{"compound": "monoclinic GeSiC", "space_group": "Cm", "system": "boron on the carbon site (BC) (site 1 of 2), site fraction 1/12", "method": "r2SCAN+D3(BJ)-ATM", "density of states within about 0.4 eV of the Fermi level [states/eV per atom]": 0.089}
{"compound": "tetragonal Co2NiGa3", "space_group": "P4/mmm", "system": "iridium on the cobalt site (IrCo), site fraction 1/8", "method": "HSE06 hybrid DFT", "density of states within about 0.4 eV of the Fermi level [states/eV per atom]": 0.230}
{"compound": "tetragonal Sr8BiSb5", "space_group": "I-4", "system": "neutral antimony-on-strontium antisite defect (SbSr) (site 1 of 2), 28-atom host supercell", "method": "DFT (PBEsol)", "density of states within about 0.4 eV of the Fermi level [states/eV per atom]": 0.574}
{"compound": "tetragonal AgIn5", "space_group": "I4/mcm", "method": "HSE06 hybrid DFT", "density of states within about 0.4 eV of the Fermi level [states/eV per atom]": 0.354}